Calculated properties

Y3BiO7 (space group P-1) by r2SCAN meta-GGA → stiffness coefficient c44 75.0 GPa, stiffness coefficient c55 74.1 GPa, stiffness coefficient c66 82.6 GPa, stiffness coefficient c14 2.4 GPa, stiffness coefficient c15 -1.9 GPa, stiffness coefficient c16 -2.4 GPa